Computed values

Compound; Space group; System; Functional; Remark; Relaxation energy (charge +4, from the geometry of charge +3) [eV]; Huang Rhys factor (charge +4, from the geometry of charge +3); Effective phonon energy (charge +4, along the +4/+3 configuration coordinate) [meV]; Relaxation energy (charge +3, from the geometry of charge +4) [eV]; Huang Rhys factor (charge +3, from the geometry of charge +4); Effective phonon energy (charge +3, along the +4/+3 configuration coordinate) [meV]
alpha-alumina; R-3c; Mo at an interstitial site, spin state with total moment 2 μB for defect charge +4 and 3 μB for defect charge +3; HISS; "the same atoms are lower as another defect; an unsure charge correction; such values missed their lab check"; 1.20; 13; 83; 1.24; 14; 83